Calculations on a Cl atom (bonded to Al, and to Zn of the surface; accepting an H bond from O) of intact adsorbed AlMe2Cl on amorphous InGaZnO4 with 6.9 OH per nm² (coverage 0.86 per nm²) with PBEsol ΔSCF on r²SCAN+rVV10 geometries (remark: not checked against measurements; one small patch, and a learned potential made the glass; the surface is metastable, as it has a lower form; a bond of the surface opens) yield a core-level Cl 2p3/2 binding-energy shift (relative to Cl bonded to Al in gaseous AlMe2Cl) of -1.31 eV.

Calculations on a Cl atom (bonded to Mo; one of 4 alike) of intact adsorbed MoOCl4 on OH-terminated α-cristobalite SiO$_{2}$(101) bearing 4.9 single Si–OH groups per square nanometer (coverage 0.61 per nm²) with HSE06 ΔSCF on r²SCAN+rVV10 geometries (remark: not checked against measurements) yield a Cl 2p3/2 core-level shift (CLS) from the line of Cl bound to Mo in gas-phase MoOCl$_{4}$ of -1.06 eV.